Computed values

* monoclinic Ti₆Ba₂O₁₁N₂ (C2/m): DFT-r2SCAN volume 12.8 Å3/atom
* monoclinic ZnCuF₄ (C2/c): DFT-r2SCAN energy separation to the next valence band of the same spin 0.00 eV
* rhombohedral Ga₂InCa₄ (R-3m): DFT-r2SCAN density of electronic states at εF 0.42 per eV per atom
* orthorhombic PtF₄ (Cmce): r2SCAN+rVV10 shifted to the HSE06 gap calculated onset–gap separation (E_onset − E_gap) 0.37 eV, absorption threshold for vertical transitions at α = 10 μm⁻¹ 2.48 eV, 589 nm absorption coefficient due to k-conserving transitions 0.051 per μm, η_max of an ideal 0.5 μm thick solar cell (direct transitions only) 14.0 %
* tetragonal AlGa₄Zn₃Ba₂ (P-4m2): DFT-r2SCAN elastic stiffness constant C11 103 GPa, elastic stiffness constant C12 17.4 GPa, elastic stiffness constant C13 40.9 GPa, elastic stiffness constant C33 82.7 GPa, elastic stiffness constant C44 48.4 GPa, elastic stiffness constant C66 32.5 GPa
* orthorhombic K₃PH₆ (Cmc2₁): DFT-r2SCAN energy above the convex hull 38 meV atom⁻¹, cohesive energy Ec 2.21 eV per atom, ρ 1.37 g/cm³
* Ca10(CO3)(PO4)6 (P1): DFT-r2SCAN Eg (r2SCAN, no SOC) 5.87 eV
* orthorhombic In₄AuPdBa₂ (Amm2): DFT-r2SCAN avg. Bader vol. (Ba) 29.1 Å3, avg. Bader vol. (Pd) 24.9 Å3, avg. Bader vol. (Au) 28.3 Å3, avg. Bader vol. (In) 28.4 Å3
* monoclinic SnHF₅ (C2/c): r2SCAN+rVV10 shifted to the HSE06 gap absorption threshold for vertical transitions at α = 1 μm⁻¹ 6.77 eV, calculated onset–gap separation (E_onset − E_gap) 0.23 eV, absorption threshold for vertical transitions at α = 10 μm⁻¹ 7.69 eV, 589 nm absorption coefficient due to k-conserving transitions 0.00 per μm, η_max of an ideal 0.5 μm thick solar cell (direct transitions only) 0.0 %
* orthorhombic TaO₅P (Pnma): DFT-r2SCAN number of 5d electrons per tantalum atom in filled states 2.3, occupied Ta 5d band center relative to the valence band maximum -4.27 eV, number of 3p electrons per phosphorus atom in filled states 1.0, occupied P 3p band center relative to the valence band maximum -5.51 eV, number of 2p electrons per oxygen atom in filled states 5.0, occupied O 2p band center relative to the valence band maximum -2.99 eV
* Ag3Mg2SnS6 (C2/m): DFT-r2SCAN density of states at the Fermi level with spin-orbit coupling 0.49 per eV per atom
* monoclinic Ga₂Zn₇Ag₂ (C2/m): DFT-r2SCAN bare conduction-electron plasma energy Ep 7.03 eV, lowest unscreened intraband plasma energy over electric-field directions 6.33 eV, energy of the lowest plasmon mode 11.75 eV, plasmonic figure of merit −ε′/ε″ at 633 nm 0.84, solar absorptance of an opaque sample 22 %, luminous transmittance of a 10 nm thick film 14 %